Simulation summary

LAK with a full core hole on r2SCAN geometries run on InGaZnO4 (amorphous), O atom (of a hydroxyl; neighbours Ga at 2.02 Å (which has 5 O), In at 2.28 Å (6 O), In at 2.33 Å (5 O); H at 0.983 Å; 0.98 Å from the defect) at interstitial H (charge +1; as a hydroxyl; nearest metals In at 2.5 Å, In at 2.7 Å, In at 2.7 Å, Ga at 2.7 Å and Ga at 2.8 Å) (remark: such values missed their lab check; a learned potential made the glass) finished: shift in the O K-edge absorption threshold with respect to the same atom without the defect = 2.04 eV, O K-edge absorption centroid shift relative to the same atom without the defect = 1.07 eV